DFT results

We ran LDA on MgZn4SSe4 (space group I-4m2) (remark: doubtful: it includes the strain energy of another functional's geometry) and found that its enthalpy of formation is -0.8 eV/atom. When SnInCu (space group #131) is calculated with r²SCAN, the enthalpy of formation is 0.0 eV/atom. When HfTi₃CN₃ (space group #123) is calculated with r²SCAN, the enthalpy of formation is -1.7 eV/atom. We ran HSE on MoHf₂VC₄ (space group #47) (remark: doubtful: it includes the strain energy of another functional's geometry) and found that its enthalpy of formation is -0.5 eV/atom. We ran r²SCAN on NiCuP (space group #216) and found that its enthalpy of formation is -0.3 eV/atom. When Zn2BiS (space group R-3m) is calculated with r²SCAN, the enthalpy of formation is -0.2 eV/atom. We ran HSE on TiRh3 (space group Pm-3m) and found that its enthalpy of formation is -0.8 eV/atom. When AuNiRhTa (space group #119) is calculated with r²SCAN, the enthalpy of formation is -0.3 eV/atom. We ran r²SCAN on La₂S₂Te (space group #71) and found that its enthalpy of formation is -2.3 eV/atom. When titanium monosilicide (TiSi) (space group #194) is calculated with RPA@r2SCAN, the enthalpy of formation is -0.4 eV/atom. In the lab, TiSi (orthorhombic, Pnma) shows a formation enthalpy of -39.2 kcal/mol. When In4P3As (space group R3m) is calculated with r²SCAN, the enthalpy of formation is -0.4 eV/atom. When Ni₂RuTi (space group #123) is calculated with LDA, the enthalpy of formation is -0.4 eV/atom. We ran r²SCAN on AgCuB₂Se₄ (space group #2) and found that its enthalpy of formation is -0.1 eV/atom. When YLiSeTe (space group #156) is calculated with r2SCAN+rVV10 (remark: doubtful: it includes the strain energy of another functional's geometry), the enthalpy of formation is -1.7 eV/atom. When Zn₂CoY₃ (space group #123) is calculated with GGA-PBEsol, the enthalpy of formation is -0.3 eV/atom. When La6MoO12 (space group R-3) is calculated with TM (remark: doubtful: it includes the strain energy of another functional's geometry), the enthalpy of formation is -3.3 eV/atom. We ran r²SCAN on Sn5Ge3 (space group P1) and found that its enthalpy of formation is 0.1 eV/atom. We ran r²SCAN on ordered InAs₀.₅Sb₀.₅ (space group #25) and found that its enthalpy of formation is -0.3 eV/atom. When AlZr₂ (space group #140) is calculated with LDA, the enthalpy of formation is -0.3 eV/atom. When wolframite-type indium orthovanadate is calculated with GGA-PBEsol, the enthalpy of formation is -2.0 eV/atom. When CuInSiTe4 (space group I-4) is calculated with PBEsol+D3(BJ), the enthalpy of formation is -0.1 eV/atom. When In₂Ti₃Mg₃ (space group #38) is calculated with r²SCAN (remark: doubtful: it includes the strain energy of another functional's geometry), the enthalpy of formation is -0.1 eV/atom. We ran r²SCAN on NbAg4 (space group I4/m) and found that its enthalpy of formation is 0.3 eV/atom. We ran SevenNet-0 (machine-learned potential) on HfSc₂CaO₆ (space group #148) and found that its enthalpy of formation is -3.4 eV/atom.